formula, space group, system, functional, remark, result
cubic InCr₆P, "Pm3̄, No. 200", cell parameters taken from Cr₆AlP, vdW-DF-cx, -, electronic density of states near the Fermi level (within about 0.2 eV) 0.718 states/eV per atom
orthorhombic Cu₄AgCo₃, "Pmm2, No. 25", cell parameters taken from Pt₃AgCu₄, PBEsol, -, electronic density of states near the Fermi level (within about 0.2 eV) 0.893 states/eV per atom; spin polarisation near the Fermi level -60.55 %; highest spin magnetic moment among all atomic sites 1.779 Bohr magnetons
LaPdCuGa, R3m, -, HISS+SOC, -, electronic density of states near the Fermi level (within about 0.2 eV) 0.591 states/eV per atom; mean Fermi velocity ⟨vF⟩ 5.489 10⁵ m/s
orthorhombic Mo₂V₃NbSi₂, "Pmm2, No. 25", uniaxially strained by +0.5% along [010], r2SCAN, -, electronic density of states near the Fermi level (within about 0.2 eV) 0.615 states/eV per atom; strain-induced change in total energy 0.414 meV/atom; uniaxial stress σ (positive in tension) 1.775 GPa
monoclinic ordered Si₂Se₂.₅S₀.₅, "C2/m, No. 12", -, WC, -, electronic density of states near the Fermi level (within about 0.2 eV) 0.252 states/eV per atom
Sc3NbCo4, P4/mmm, -, PBEsol, -, electronic density of states near the Fermi level (within about 0.2 eV) 0.801 states/eV per atom; spin polarisation near the Fermi level 13.14 %; highest spin magnetic moment among all atomic sites 0.546 Bohr magnetons
TaRu3, Pm-3m, -, HSE06, -, electronic density of states near the Fermi level (within about 0.2 eV) 0.869 states/eV per atom; mean Fermi velocity ⟨vF⟩ 6.072 10⁵ m/s; shear modulus (VRH average) 136.7 GPa; polycrystalline Young's modulus (Hill) 358.1 GPa; stiffness matrix element C11 422.1 GPa; stiffness matrix element C12 260.8 GPa
hexagonal CuNb₆AsP, "P6̄, No. 174", -, HSE06, -, electronic density of states near the Fermi level (within about 0.2 eV) 0.690 states/eV per atom
trigonal Zr₆CO₂, "P3̄1m, No. 162", -, PBEsol, -, electronic density of states near the Fermi level (within about 0.2 eV) 0.919 states/eV per atom; shear modulus (VRH average) 70.44 GPa; polycrystalline Young's modulus (Hill) 185.8 GPa; stiffness matrix element C11 281.0 GPa; stiffness matrix element C12 120.2 GPa; stiffness matrix element C13 112.1 GPa
trigonal Ag₃Co₆Ru, "P3m1, No. 156", uniaxially strained by +3.6% along [11̄00], LDA, -, electronic density of states near the Fermi level (within about 0.2 eV) 0.895 states/eV per atom; spin polarisation near the Fermi level -34.55 %; highest spin magnetic moment among all atomic sites 1.632 Bohr magnetons
rhombohedral Mn₂MgC, "R3m, No. 160", -, r2SCAN, -, electronic density of states near the Fermi level (within about 0.2 eV) 0.363 states/eV per atom; mean Fermi velocity ⟨vF⟩ 3.272 10⁵ m/s; spin polarisation near the Fermi level -41.48 %; shear modulus (VRH average) 79.93 GPa; polycrystalline Young's modulus (Hill) 192.3 GPa; stiffness matrix element C11 258.1 GPa
tetragonal Cr₅V₃, "P4/mmm, No. 123", -, LDA, -, electronic density of states near the Fermi level (within about 0.2 eV) 0.612 states/eV per atom
cubic uranium trisilicide (USi₃), "Pm3̄m, No. 221", -, LDA (VWN), -, electronic density of states near the Fermi level (within about 0.2 eV) 0.777 states/eV per atom; mean Fermi velocity ⟨vF⟩ 4.348 10⁵ m/s
rhombohedral Co₃RuMoW, "R3m, No. 160", -, PBEsol, -, electronic density of states near the Fermi level (within about 0.2 eV) 1.528 states/eV per atom; spin polarisation near the Fermi level -14.76 %; highest spin magnetic moment among all atomic sites 0.632 Bohr magnetons
orthorhombic Ir₃B₂, "Imma, No. 74", uniaxially strained by -0.5% along [001], LDA, -, electronic density of states near the Fermi level (within about 0.2 eV) 0.361 states/eV per atom
monoclinic V₆Ti₂Zr, "C2/m, No. 12", -, optPBE-vdW, -, electronic density of states near the Fermi level (within about 0.2 eV) 1.596 states/eV per atom
trigonal Ni₃PtCo₂, "P3m1, No. 156", "-3.6% (0001) biaxial strain, out-of-plane dimension fixed", r2SCAN, -, electronic density of states near the Fermi level (within about 0.2 eV) 0.968 states/eV per atom; spin polarisation near the Fermi level -73.94 %; highest spin magnetic moment among all atomic sites 2.016 Bohr magnetons
K2BaPtO4, I-4m2, -, BEEF-vdW, -, electronic density of states near the Fermi level (within about 0.2 eV) 1.511 states/eV per atom
hexagonal InBaP, "P6₃/mmc, No. 194", cell parameters taken from BaAgP, r2SCAN, -, electronic density of states near the Fermi level (within about 0.2 eV) 0.325 states/eV per atom
MoAu4, I4/mmm, -, HSE06, -, electronic density of states near the Fermi level (within about 0.2 eV) 0.402 states/eV per atom
tetragonal Fe₂CuInS₄, "I4̄2m, No. 121", (001) in-plane biaxial strain of +1.5%, r2SCAN, -, electronic density of states near the Fermi level (within about 0.2 eV) 0.256 states/eV per atom; highest spin magnetic moment among all atomic sites 3.105 Bohr magnetons
tetragonal Ag₄Cu₄Ni, "I4/mmm, No. 139", -, r2SCAN, -, electronic density of states near the Fermi level (within about 0.2 eV) 0.321 states/eV per atom
tetragonal SbSO, "I4/mmm, No. 139", P = 4 GPa, r2SCAN, -, electronic density of states near the Fermi level (within about 0.2 eV) 0.073 states/eV per atom
MoZr2N, Immm, -, rMS-RPBEl, -, electronic density of states near the Fermi level (within about 0.2 eV) 0.703 states/eV per atom; mean Fermi velocity ⟨vF⟩ 3.037 10⁵ m/s
tetragonal ordered Hf₀.₅Ti₀.₅Rh₃, "P4/mmm, No. 123", (001) in-plane biaxial strain of -2.4%, r2SCAN+SOC, -, electronic density of states near the Fermi level (within about 0.2 eV) 0.866 states/eV per atom
RuZrNbN2, R3m, -2% uniaxial strain along [0001], TM, -, electronic density of states near the Fermi level (within about 0.2 eV) 0.589 states/eV per atom
tetragonal InAu₄Mn₃, "I4/mmm, No. 139", -, PBEsol, not the ground state, electronic density of states near the Fermi level (within about 0.2 eV) 0.511 states/eV per atom; spin polarisation near the Fermi level -36.43 %; highest spin magnetic moment among all atomic sites 3.884 Bohr magnetons
tetragonal HgPb₃S₄, "P4/mmm, No. 123", -, BLYP, -, electronic density of states near the Fermi level (within about 0.2 eV) 0.045 states/eV per atom
tetragonal NiIrSi, "P4/nmm, No. 129", P = 1.5 GPa, PBEsol, -, electronic density of states near the Fermi level (within about 0.2 eV) 0.775 states/eV per atom
trigonal Au₂Co₇, "P3̄1m, No. 162", cell parameters taken from Pd₇Au₂, r2SCAN, -, electronic density of states near the Fermi level (within about 0.2 eV) 0.866 states/eV per atom; spin polarisation near the Fermi level -68.81 %; highest spin magnetic moment among all atomic sites 2.196 Bohr magnetons
Au, Fm-3m, +1.5% biaxial strain in the (111) plane, PBEsol, -, electronic density of states near the Fermi level (within about 0.2 eV) 0.287 states/eV per atom; mean Fermi velocity ⟨vF⟩ 13.36 10⁵ m/s; half-trace of the in-plane stress tensor (compression negative) 2.147 GPa
hexagonal Al₃CoRh₂Hf₃, "P6̄2m, No. 189", -, LDA, -, electronic density of states near the Fermi level (within about 0.2 eV) 0.685 states/eV per atom